Simulation summary

| formula | symmetry | case | functional | remark | result |
|---|---|---|---|---|---|
| Ru | P63/mmc | Ru vacancy at the basal ⟨a⟩ edge dislocation, Burgers vector 1/3⟨11-20⟩, line along ⟨1-100⟩, glide plane (0001), one defect per 9.3 Å of line | RPBE on PBEsol geometries | the same calculation in r2SCAN missed its lab check in other metals | binding energy to the dislocation (positive if they attract) 1.88 eV |
| Mo | #229 | Cu_Mo at the 1/2⟨111⟩ screw dislocation, Burgers vector 1/2⟨111⟩, line along ⟨111⟩, one defect per 8.1 Å of line | RPBE on PBEsol geometries | the same calculation in r2SCAN missed its lab check in other metals | binding energy to the dislocation (positive if they attract) 0.74 eV |
| GaN (gallium nitride) | #186 | Ga-site Ge at an a-type TED, Burgers vector 1/3⟨11-20⟩, line along [0001], glide plane (1-100), core structure: 5/7 ring, one defect per 10.4 Å of line | DFT-r2SCAN | this method missed its lab check in Si | binding energy to the dislocation (positive if they attract, Fermi level 1.14 eV above the valence band) 0.83 eV; binding energy to the dislocation (positive if they attract, Fermi level 1.99 eV above the valence band) 1.77 eV |
| Si | #227 | Sn substituting for Si at the 90° Shockley partial, Burgers vector 1/6⟨112⟩, line along ⟨110⟩, glide plane (111), core structure: glide set, with the double-period reconstruction, one defect per 15.4 Å of line | HSE06 on r²SCAN geometries | the same calculation in r2SCAN missed its lab check | binding energy to the dislocation (positive if they attract, charge 0) 0.50 eV |
| SiC | #186 | O_C at the Si-core 90° Shockley partial in the basal plane, 4H polytype, Burgers vector 1/3⟨1-100⟩, line along ⟨11-20⟩, glide plane (0001), core structure: glide set, with the double-period reconstruction, one defect per 12.3 Å of line | DFT-r2SCAN | this method missed its lab check in Si | binding energy to the dislocation (positive if they attract, Fermi level 0.48 eV above the valence band) 0.85 eV; binding energy to the dislocation (positive if they attract, Fermi level 2.4 eV above the valence band) 2.20 eV |
| GaAs (gallium arsenide) | #216 | substitutional S on the As site at the Ga-core 90° Shockley partial, Burgers vector 1/6⟨112⟩, line along ⟨110⟩, glide plane (111), core structure: glide set, with the double-period reconstruction, one defect per 16.0 Å of line | DFT-r2SCAN | this method missed its lab check in Si; includes the potential of a charged line, which depends on the cell | binding energy to the dislocation (positive if they attract, charge +1) 0.60 eV |
| W | #229 | Al substituting for W at a ⟨100⟩ edge dislocation, Burgers vector ⟨100⟩, line along ⟨011⟩, glide plane (011), one defect per 8.9 Å of line | RPBE on PBEsol geometries | the same calculation in r2SCAN missed its lab check | binding energy to the dislocation (positive if they attract) 1.21 eV |
| Ir | #225 | Rh solute substituting for Ir at the 60° dislocation with Burgers vector 1/2⟨110⟩, Burgers vector 1/2⟨110⟩, line along ⟨110⟩, glide plane (111), one defect per 8.1 Å of line | r²SCAN on PBEsol geometries | this method missed its lab check in other metals | binding energy to the dislocation (positive if they attract) 0.10 eV |
| Al | #225 | substitutional Fe on the Al site at the 1/2⟨110⟩ edge dislocation, Burgers vector 1/2⟨110⟩, line along ⟨112⟩, glide plane (111), one defect per 9.8 Å of line | RPBE on PBEsol geometries | the same calculation in r2SCAN missed its lab check | binding energy to the dislocation (positive if they attract) 0.26 eV |
| InP (indium phosphide) | #216 | substitutional Be on the In site at the P-core 30° Shockley partial, Burgers vector 1/6⟨112⟩, line along ⟨110⟩, glide plane (111), core structure: glide set, with its core atoms paired along the line, one defect per 16.7 Å of line | HSE06 on r²SCAN geometries | the same calculation in r2SCAN missed its lab check in Si; includes the potential of a charged line, which depends on the cell | binding energy to the dislocation (positive if they attract, Fermi level 0.55 eV above the valence band) 0.30 eV; binding energy to the dislocation (positive if they attract, Fermi level 1.29 eV above the valence band) 0.30 eV |
| Cu | Fm-3m | W on Cu's site at the 1/2⟨110⟩ 60° dislocation, Burgers vector 1/2⟨110⟩, line along ⟨110⟩, glide plane (111), one defect per 7.6 Å of line | r²SCAN on PBEsol geometries | this method missed its lab check | binding energy to the dislocation (positive if they attract) 0.14 eV |
| Ge | #227 | Ga substituting for Ge at the Lomer dislocation, Burgers vector 1/2⟨110⟩, line along ⟨110⟩, glide plane (001), core structure: 5/7 ring, one defect per 16.1 Å of line | dielectric-dependent r²SCAN hybrid on r²SCAN geometries | the same calculation in r2SCAN missed its lab check in Si; an electronic state is unsure; the crystal between the cell's cores is strongly sheared | binding energy to the dislocation (positive if they attract, charge -1) 0.49 eV |